* Mg2PdAu (space group P4/mmm, #123): DFT (r2SCAN) wavelength (dip in reflectance) 560 nm, reflectance (dip in reflectance) 67 %
* Ca2PdN (space group Cmcm, #63): DFT (r2SCAN) wavelength (dip in reflectance) 390 nm, reflectance (dip in reflectance) 27 %
* Y8As3S4 (space group C2/m): DFT (r2SCAN) wavelength (dip in reflectance) 450 nm, reflectance (dip in reflectance) 22 %
* Sc3PdAu2 (space group P4/mmm, #123): DFT (r2SCAN) wavelength (dip in reflectance) 490 nm, reflectance (dip in reflectance) 22 %
* CaPdSi (space group Imm2, #44): DFT (r2SCAN) wavelength (dip in reflectance) 420 nm, reflectance (dip in reflectance) 41 %
* La6SiP2S3 (space group C2/m, #12): r²SCAN+rVV10 wavelength (dip in reflectance) 610 nm, reflectance (dip in reflectance) 21 %
* CaCuAgGe2 (space group I-4m2): DFT (r2SCAN) wavelength (dip in reflectance) 650 nm, reflectance (dip in reflectance) 35 %
* Cu3ZnFe4O12 (space group Im-3): r²SCAN+U wavelength (dip in reflectance) 560 nm, reflectance (dip in reflectance) 26 %
* SrPtGa2 (space group Cmcm, #63): DFT (r2SCAN) wavelength (dip in reflectance) 620 nm, reflectance (dip in reflectance) 56 %
* Sr2CaGaO (space group P4/mmm, #123): r²SCAN+rVV10 wavelength (dip in reflectance) 440 nm, reflectance (dip in reflectance) 35 %
* V2Mo5 (space group C2/m, #12): DFT (r2SCAN) wavelength (dip in reflectance) 400 nm, reflectance (dip in reflectance) 53 %
* Zr3PdC (space group Cmcm, #63): DFT (r2SCAN) wavelength (dip in reflectance) 400 nm, reflectance (dip in reflectance) 36 %
* Ba8Pd3Au2 (space group Cmmm): DFT (r2SCAN) wavelength (dip in reflectance) 480 nm, reflectance (dip in reflectance) 25 %
* Ca4As2N (space group I4/mmm, #139): DFT (r2SCAN) wavelength (dip in reflectance) 700 nm, reflectance (dip in reflectance) 2 %
* CaNiP2 (space group I-4m2, #119): DFT (r2SCAN) wavelength (dip in reflectance) 550 nm, reflectance (dip in reflectance) 28 %
* Ti6Ge2As (space group P-62m, #189): DFT (r2SCAN) wavelength (dip in reflectance) 510 nm, reflectance (dip in reflectance) 40 %